Q: What does OFR2 give for VW (space group Fd-3m)?
A: The E_f is -0.09 eV per atom.